According to rev-vdW-DF2//r2SCAN+rVV10, the etch step (*O)SiF3 + CH3F(g) → *OCH3 + SiF4(g) (CH3F breaking the last Si-O back bond; once the site has reacted with 2 HF) on OH-terminated SiO<sub>2</sub>(101) (α-cristobalite, single silanols, 4.9 OH nm⁻²) (A<sub>cell</sub> = 1.63 nm²) (remark: r2SCAN+rVV10 missed its lab check on barriers; a higher saddle may lie on the way; the saddle covers only a later part of the step; the saddle covers only part of the step) has an E<sub>a</sub>,rev (from adsorbed products) of 2.41 eV.

At the ωB97X-D3(BJ) level, gaseous MnMe2⁺ (quintet, cation of: dimethylmanganese) shows a q<sub>Hirshfeld</sub>(Mn) of 0.80 e, a sum of Hirshfeld atomic charges within each CH3 ligand of 0.10 e, a Hirshfeld N<sub>α</sub> − N<sub>β</sub> for the Mn atom of 4.26 and a Hirshfeld ρ<sub>s</sub> per Me ligand of -0.13.

At the HSE06 level, a Si dangling bond back-bonded to three Si atoms near the Al<sub>2</sub>O<sub>3</sub>/Si(001) interface (0.5 Å into the Si from interface 2, the lower (001) face of Si against Al2O3, total charge 0, reaction: Si• + H2O → Si-OH + H) (remark: one path at one site in one model; the released atom ends up bonded, not free; an end point may not be fully relaxed; the path dips below its start; not checked against measurements) shows an activation energy of the forward reaction of 0.91 eV.

According to ωB97M-V//ωB97X-D3(BJ), loss of H⁻ from gaseous MoHF<sub>4</sub>⁻ to give MoF<sub>4</sub> (remark: not checked against measurements) has an E<sub>diss</sub> at 0 K of 4.19 eV.

At the optB88-vdW//PBE0-D3(BJ) level, the gas-phase reaction Al(C2H5)2(CH3) → Al(C2H5)2 + CH3 (remark: not checked against measurements) shows a molar enthalpy of reaction at 298 K of 324.9 kJ/mol.

According to ωB97X-D3(BJ), the protonolysis reaction Ga(C<sub>2</sub>H<sub>5</sub>)<sub>3</sub>(g) + HCl(g) → Ga(C<sub>2</sub>H<sub>5</sub>)<sub>2</sub>Cl(g) + C<sub>2</sub>H<sub>6</sub>(g) has a length of the newly formed Ga–Cl bond in the first product of 2.17 angstrom, a Ga-Cl Mayer BO (bond formed, product 1) of 1.03, a Hirshfeld partial charge on the Ga atom of the first product of 0.51 e, a length of the newly formed H–C bond in the second product of 1.10 angstrom and a Mayer's bond order for the new hydrogen-carbon bond in the second-listed product of 0.98.

At the HSE06 on r2SCAN geometries level, the γ-line for a rigid shift of 1/3[-12-10] on the (10-10) plane of GaP [P6<sub>3</sub>mc] (interlayer distance across the slip plane: 2.22 Å) (remark: not checked against measurements) shows a γ<sub>us</sub> (normal and lateral relaxation) of 1330 mJ/m².

At the harmonic transition-state theory on r2SCAN+rVV10//rev-vdW-DF2 level, dissociation of adsorbed N<sub>2</sub>H<sub>4</sub> into 2 adsorbed NH<sub>2</sub> on Ru(0001) at an O precoverage of 11.8 nm⁻² (slab cell with a surface area of 1.02 nm²) (remark: the same calculation in rev-vdW-DF2 missed its lab check on clean surfaces' barriers; the layer rearranges into a higher form than its reference, and a lower one may exist) shows a log10 of the forward rate constant in s⁻¹ at 200 °C of 2.9, a log10 of the forward rate constant in s⁻¹ at 300 °C of 4.6, a log10 of the forward rate constant in s⁻¹ at 400 °C of 5.8 and a log10 of the reverse rate coefficient in s⁻¹ per surface site at 300 °C, for unit coverages of the reacting species of -4.1.

According to HSE06-D3//r2SCAN+rVV10, RuCp2 adsorbed on bare MgO(100) (molecularly adsorbed at 0.71 per nm²) (remark: not checked against measurements) has an E<sub>slab</sub>+ads − E<sub>slab</sub> − E<sub>ads</sub>,free of -0.88 eV.

At the rev-vdW-DF2 level, C<sub>2</sub>H<sub>2</sub> adsorbed on the Si-terminated Mo<sub>3</sub>Si(110) surface shows a d<sub>min</sub>(C–Si), adsorbate C to surface Si of 1.87 angstrom, a d<sub>min</sub>(C–Mo), adsorbate C to surface Mo of 2.14 angstrom, a length of the C–H bond in the adsorbed state of 1.10 angstrom and a C–C bond distance in the adsorbate of 1.43 angstrom.

According to r²SCAN, N_O in amorphous In-Ga oxide (In:Ga = 1:1) (in place of an O atom that had two Ga neighbors at 1.84 and 1.84 Å and one In neighbor at 2.18 Å) (remark: a learned potential made the glass; not checked against measurements, and a related check on crystals missed; a single hole may be bound too weakly; one site in one model; includes a lasting rearrangement of the glass) has an effective two-electron correlation energy (U_eff) of 0.25 eV.

According to a collision-limit estimate on ωB97M(2)//PBE0-D3(BJ), the gas-phase reaction WCp(CO)2(NO) → W(CO)2(NO) + Cp (remark: not checked against measurements) has a common logarithm of an upper bound on the high-pressure-limit rate constant in s⁻¹ at 200 °C of -44.8, a common logarithm of an upper bound on the high-pressure-limit rate constant in s⁻¹ at 300 °C of -33.3 and a common logarithm of an upper bound on the high-pressure-limit rate constant in s⁻¹ at 400 °C of -25.2.

At the r²SCAN level, palladium at an interstitial site (Pd<sub>i</sub>) in Si (lowest formation energy configuration for each q) shows a relaxation volume in charge state 0 of 7.8 Å^3, a dE_f/dε for biaxial strain in the (001) plane, tension positive, q = 0 of -59 meV/% and a dE_f/dε (uniaxial stress ∥ [110], tensile ε > 0, q = 0) of -28 meV/%.

According to rev-vdW-DF2, Ir(CH<sub>3</sub>NC(CH<sub>3</sub>)NCH<sub>2</sub>) bound to the mixed Al–Ir termination of IrAl(110) has a C–C bond distance in the adsorbate of 1.50 angstrom and a length of the Ir–N bond in the adsorbed state of 1.98 angstrom.

At the HSE06 on r2SCAN geometries level, a Ga atom (bonded to 5 O; 3.83 Å from the defect) at interstitial H (charge -1; as a hydroxyl; nearest metals Ga at 2.4 Å, In at 2.4 Å, Ga at 2.6 Å, Ga at 2.7 Å and Ga at 3.3 Å) in amorphous In-Ga-Zn oxide (In:Ga:Zn = 1:4:1) (remark: such values missed their lab check; a learned potential made the glass; metals trap two of the electrons, and in HSE06 such forms are almost never as stable as charge +1; includes a lasting rearrangement of the glass) shows a C_Q (e²qQ/h) of ⁷¹Ga of 23.8 MHz.

At the rev-vdW-DF2 level, Ru(CH<sub>3</sub>C(CH<sub>2</sub>)C(CH<sub>2</sub>)CH<sub>2</sub>)(CO)<sub>3</sub>/RuAl(100) (Al-terminated) (remark: some starts fell apart, so it may be short-lived) shows a sum of net atomic Bader charges over the adsorbate of -2.80 e, an adsorption-induced work function change at a coverage of one adsorbate per 1.61 nm² of 0.70 eV and an ω<sub>max</sub> of the adsorbate (harmonic) of 3083 cm-1.

According to B2GP-PLYP-D3(BJ)//ωB97X-D3(BJ), the gas-phase dissociative ionization e⁻ + SbHMe → SbH + CH3⁺ + 2 e⁻ (remark: not checked against measurements) has a thermochemical threshold at 0 K of 11.92 eV.

At the RPBE//rev-vdW-DF2 level, CH<sub>3</sub>I on the Al/Sc-terminated (111) surface of Al<sub>3</sub>Sc (remark: the same calculation in rev-vdW-DF2 missed its lab check) shows a chemisorption or physisorption energy (negative if bound) of -0.23 eV and a ΔE<sub>f</sub> (vs. CH<sub>4</sub>(g), HI(g), H<sub>2</sub>(g)) of 0.51 eV.

At the LAK with a full core hole on r2SCAN geometries level, the mean spectrum of 8 random O atoms in amorphous phase of In-Ga-Zn-O with 2:2:1 cation stoichiometry (defect-free quenched configuration #4, spectral broadening 1 eV, measured ZnO peak used as the energy calibration standard) (remark: not checked against measurements; a learned potential made the glass) shows a peak photoabsorption cross section in the single-peaked O K-edge spectrum of 0.96 Mb.

According to PBEsol on r2SCAN geometries, the (111) planar fault of intrinsic type in a random face-centered cubic Au<sub>0.917</sub>Pd<sub>0.083</sub> alloy (without solute segregation) (remark: the same calculation in r2SCAN missed its lab check) has a stacking fault energy of 52.0 mJ/m².

At the r²SCAN level, an O atom (bonded to 2 In and 2 Ga; 3.19 Å from the defect) at an O vacancy (charge 0; the missing O was bonded to 3 Ga; nearest metals Ga at 1.4 Å, Ga at 1.5 Å, Ga at 2.3 Å, Ga at 2.7 Å and Ga at 3.4 Å) in non-crystalline In-Ga oxide of metal composition In:Ga = 1:5 (remark: such values missed their lab check; a learned potential made the glass; includes a lasting rearrangement of the glass) shows a ¹⁷O QCC (C_Q) of -1.91 MHz and an asymmetry parameter η of the electric field gradient tensor of 0.31.

At the r2SCAN+rVV10//rev-vdW-DF2 level, IrF* dissociation to Ir* and F* on Ir(111) at a preadsorbed C coverage of 3.9 nm⁻² (slab cell with a surface area of 1.03 nm²) (remark: the same calculation in rev-vdW-DF2 missed its lab check on clean surfaces' barriers; the saddle has no imaginary mode on a rigid slab; the layer rearranges into a higher form than its reference, and a lower one may exist; the search may have missed a lower arrangement of the layer) shows a reaction barrier measured from the adsorbed reactant of 1.76 eV, a transition-state energy relative to the separately adsorbed products of 0.38 eV and a transition-state energy relative to that on the clean surface, both referenced to the gas phase of 0.33 eV.

According to optB88-vdW//rev-vdW-DF2, Ti(CH3C(CH2)CH3)(N(CH3)2)2Cl adsorbed on Al-terminated γ-TiAl(110) (remark: the same calculation in rev-vdW-DF2 missed its lab check; some starts fell apart, so it may be short-lived) has an E<sub>f</sub> [Ti(s)/CH<sub>4</sub>(g)/NH<sub>3</sub>(g)/HCl(g)/H<sub>2</sub>(g) references] of 2.21 eV.

According to r²SCAN, C on Si's site next to Ge on Si's site in β-Si3N4 [P63/m] (charge +1, C1 symmetry, local vibrational mode: the highest of 2) has a harmonic frequency ω of 1276 cm-1, a harmonic frequency with ¹³C substituted for ¹²C at the defect C atom of 1245 cm-1 and a harmonic vibrational frequency with one ¹⁴N atom 1.38 Å from the defect's C replaced by ¹⁵N of 1269 cm-1.